Q: What does r2SCAN give for NbWCo3Ni3 [#38]?
A: The lattice parameter a is 4.121 Å, the unit-cell parameter b is 5.110 Å, the unit-cell edge length c is 8.794 Å, the density is 11.29 g/cc, the average nearest-neighbour interatomic distance is 2.477 Å and the mean nearest-neighbour (NN) distance of niobium for a coordination number of 12 is 2.557 Å.

Task: estimate the r2SCAN result for a Mn-on-Sb substitution in CuSbSe [#198] (1-in-8 replacement).
Answer: lattice parameter a 6.270 Å, ⟨d⟩ from the doped site to its 4 NNs 2.694 Å and relative change in volume per atom -1.625 %